Simulation summary

Formula & Symmetry & System & Functional & Remark & Result \\
\hline
CdSiN2 & R3m & on the lattice of ZnSiN2 & PBE+D3(BJ) & - & elastic constant C11 38.69 GPa; elastic constant C12 502.5 GPa; elastic constant C13 270.3 GPa; elastic constant C33 535.1 GPa; elastic constant C44 -352.0 GPa \\
CdPbO2 & P4mm & - & MACE-MPA-0+D3(BJ) (machine-learned potential) & - & elastic constant C11 80.33 GPa; elastic constant C12 85.48 GPa; elastic constant C13 21.73 GPa; elastic constant C33 22.58 GPa; elastic constant C44 9.84 GPa \\
B2 TiRh & - & - & DFT-LDA & doubtful: the cell is unstable against strain in DFT & elastic constant C11 178.8 GPa; elastic constant C12 247.7 GPa; elastic constant C44 69.82 GPa \\
Na₂SeO & P31m & - & SevenNet-0 (machine-learned potential) & - & elastic constant C11 28.33 GPa; elastic constant C12 20.35 GPa; elastic constant C13 15.14 GPa; elastic constant C33 65.49 GPa; elastic constant C44 0.34 GPa \\
LiZnC₁₂ & P6/mmm & - & PET-MAD-S 1.6 (machine-learned potential) & - & elastic constant C11 533.4 GPa; elastic constant C12 107.1 GPa; elastic constant C13 -10.76 GPa; elastic constant C33 28.79 GPa; elastic constant C44 -0.50 GPa \\
Fe₄C & Pm-3m & - & DFT (r2SCAN) & doubtful & elastic constant C11 214.8 GPa; elastic constant C12 184.8 GPa; elastic constant C44 -72.57 GPa \\
LaScO₃ & P-3m1 & - & PET-OMat-S (machine-learned potential) & - & elastic constant C11 148.0 GPa; elastic constant C12 180.6 GPa; elastic constant C13 89.94 GPa; elastic constant C33 149.1 GPa; elastic constant C44 51.60 GPa \\
Sb2InP3 & P-6m2 & - & MACE-MPA-0 (machine-learned potential) & - & elastic constant C11 54.28 GPa; elastic constant C12 59.72 GPa; elastic constant C13 24.49 GPa; elastic constant C33 85.80 GPa; elastic constant C44 18.53 GPa \\
bcc Co & - & - & PET-OMat-S (machine-learned potential) & doubtful: the cell is unstable against strain in DFT & elastic constant C11 131.0 GPa; elastic constant C12 192.3 GPa; elastic constant C44 138.3 GPa \\
fcc Nb & - & - & DFT (r2SCAN) & doubtful: the cell is unstable against strain in DFT & elastic constant C11 -18.54 GPa; elastic constant C12 263.2 GPa; elastic constant C44 -43.32 GPa \\
AgCrS₂ & P-3m1 & - & CHGNet 0.3.0 (machine-learned potential) & - & elastic constant C11 105.4 GPa; elastic constant C12 67.11 GPa; elastic constant C13 62.07 GPa; elastic constant C33 81.54 GPa; elastic constant C44 -15.92 GPa \\
NiCu₂Al & F-43m & - & SevenNet-0 (machine-learned potential) & - & elastic constant C11 144.2 GPa; elastic constant C12 151.9 GPa; elastic constant C44 69.38 GPa \\
Tl4AsF & R-3m & - & SevenNet-0 (machine-learned potential) & - & elastic constant C11 26.88 GPa; elastic constant C12 19.51 GPa; elastic constant C13 12.88 GPa; elastic constant C33 24.44 GPa; elastic constant C44 0.95 GPa \\
SnGeC₃ & R3m & - & PET-OMat-S (machine-learned potential) & - & elastic constant C11 163.1 GPa; elastic constant C12 170.4 GPa; elastic constant C13 66.94 GPa; elastic constant C33 362.6 GPa; elastic constant C44 56.96 GPa \\
NiAgIn₄ & I422 & - & SevenNet-0 (machine-learned potential) & - & elastic constant C11 65.10 GPa; elastic constant C12 56.77 GPa; elastic constant C13 50.45 GPa; elastic constant C33 70.15 GPa; elastic constant C44 -1.49 GPa \\
Co₂Ag & P4/mmm & - & MACE-MPA-0 (machine-learned potential) & - & elastic constant C11 162.7 GPa; elastic constant C12 -5.93 GPa; elastic constant C13 95.98 GPa; elastic constant C33 219.7 GPa; elastic constant C44 60.87 GPa \\